DFT results

the third transition state in the aqueous cleavage of the Si-O bond of SiF3-OSi(OH)2F (a cluster model of SiO2) by HF (3 further explicit waters, etchant at 1 mol/L, associative path; at this point: H transfer) was studied in B3LYP-D4/C-PCM, where its distance between the central Si and the leaving O equals 1.883 angstrom and its imaginary frequency (absolute value) equals 231 1/cm.
Within B3LYP-D4/C-PCM, the third intermediate in the aqueous cleavage of the Si-O bond of Si(OH)2F-OSi(OH)3 (a cluster model of SiO2) by water (helped by NH4⁺) (3 further explicit waters, etchant at 1 mol/L, associative path; at this point: adduct) is found to have a distance between the central Si and the leaving O of 1.919 angstrom.
Within B3LYP-D4/C-PCM, the 2nd intermediate in Si-O cleavage with H2PO4⁻(aq) as the etching species and the SiF3-OSi(OH)3 cluster standing in for SiO2 (3 further explicit waters, etchant at 1 mol/L, associative path; at this point: adduct) is found to have a distance between the central Si and the leaving O of 1.715 angstrom.
Within B3LYP-D4/C-PCM, the third intermediate in the aqueous cleavage of the Si-O bond of Si(OSiH3)3-OH (a cluster model of SiO2) by NH3 (3 further explicit waters, etchant at 1 mol/L, associative path; at this point: adduct) is found to have a distance between the central Si and the leaving O of 1.986 angstrom, a Si–N bond distance (new bond) of 1.971 angstrom and a ∠(new ligand–central atom–leaving group) of 84 degrees.
Within ωB97X-D3(BJ), gaseous Si(OEt)3⁺ (singlet, cation of: triethoxosilicon) is found to have a distance from the silicon centre to a ligand oxygen atom of 1.564 angstrom and an oxygen–silicon–oxygen angle of 120 degrees.
Within B3LYP-D4/C-PCM, TS2 of the aqueous Si(OH)2F-OSi(OH)3 + F⁻ reaction (Si–O cleavage, cluster model of SiO2) (3 further explicit waters, etchant at 1 mol/L, associative path; at this point: Si-O breaks) is found to have a distance between the central Si and the leaving O of 2.574 angstrom and an imaginary frequency (absolute value) of 73 1/cm.
the first transition state in the aqueous cleavage of the Si-O bond of Si(OSiH3)(OH)2-OSiH3 (a cluster model of SiO2) by OH⁻ with N(CH3)4⁺ (3 further explicit waters, etchant at 1 mol/L, its parts already together, associative path; at this point: Si-O forms and H transfer) was studied in B3LYP-D4/C-PCM, where its distance between the central Si and the leaving O equals 1.644 angstrom, its imaginary frequency (absolute value) equals 176 1/cm, its length of the forming Si–O bond equals 2.416 angstrom and its entering group–reaction centre–leaving group angle equals 83 degrees.
Within B3LYP-D4/C-PCM, the third transition state in the aqueous cleavage of the Si-O bond of Si(OSiH3)2F-OSiH3 (a cluster model of SiO2) by water (helped by H2SO4) (3 further explicit waters, etchant at 1 mol/L, its parts already together, associative path; at this point: Si-O breaks) is found to have a distance between the central Si and the leaving O of 2.321 angstrom and an imaginary frequency (absolute value) of 127 1/cm.
Within B3LYP-D4/C-PCM, the first transition state in the aqueous cleavage of the Si-O bond of Si-OH at a corner of the cage Si4O6, whose other corners bear H (a cluster model of SiO2) by HF with H3O⁺ (3 further explicit waters, etchant at 1 mol/L, its parts already together, associative path; at this point: Si-F forms) is found to have a distance between the central Si and the leaving O of 1.622 angstrom, an imaginary frequency (absolute value) of 156 1/cm, a length of the forming Si–F bond of 2.203 angstrom and an entering group–reaction centre–leaving group angle of 80 degrees.
the first intermediate in the aqueous cleavage of the Si-O bond of Si(CH2NH2)(OH)2-OSiH3 (a cluster model of a low-k film or a silane's monolayer) by HF with H3O⁺ (3 further explicit waters, etchant at 1 mol/L, its parts already together, associative path; at this point: adduct) was studied in B3LYP-D4/C-PCM, where its distance between the central Si and the leaving O equals 1.666 angstrom, its Si–F bond distance (new bond) equals 1.771 angstrom and its ∠(new ligand–central atom–leaving group) equals 90 degrees.
the third transition state in the aqueous cleavage of the Si-O bond of Si(OPO(OH)2)(OSiH3)2-OSiH3 (a cluster model of SiO2) by HF (3 further explicit waters, etchant at 1 mol/L, associative path; at this point: Si-O breaks) was studied in B3LYP-D4/C-PCM, where its distance between the central Si and the leaving O equals 2.187 angstrom and its imaginary frequency (absolute value) equals 81 1/cm.
aqueous Si(CH3)3-OSi(CH3)2(OSi(CH3)3) (before any attack on the bond shown by the dash) was studied in B3LYP-D4/C-PCM, where its distance between the central Si and the leaving O equals 1.665 angstrom.